DFT results

Mo5VTa6C2N6 (Cm), two solute atoms near each other / DFT-HSE06 / density of states N(E) averaged over approximately EF ± 0.4 eV: 0.345 states/eV per atom
(100)-oriented CuRhScSi2 surface (I-4m2), 7.7 Å thick layer / DFT-r2SCAN / work function: 4.2 eV
ordered Hf0.25Zr0.5Ti0.25N (I-4m2) / DFT-r2SCAN / a-axis length: 4.502 Å / unit cell dimension c: 8.980 Å
Al6VTa (P4/mmm), point defect Ge_Al (next to 8 Al and 4 V), 4.17% Ge doping / DFT-r2SCAN / density of states N(E) averaged over approximately EF ± 0.4 eV: 0.235 states/eV per atom
(110)-oriented Ni5Pd4 surface (I4/mmm), 11.0 Å thick layer / DFT-HSE06 / calculated VBM–CBM gap: 0.0 eV
In7Sn5 (Pmm2) / mBEEF / density of states N(E) averaged over approximately EF ± 0.4 eV: 0.442 states/eV per atom
AgSn2Se3 (Immm), (010) surface, 11.4 Å film / DFT-PBEsol / work function: 4.3 eV
Pt2Pd3Zn2, (100) film, about 13 Å thick (on the ordered crystal's own axes), with Cu for the outermost Pd / DFT-HSE06 / density of states N(E) averaged over approximately EF ± 0.2 eV: 0.288 states/eV per atom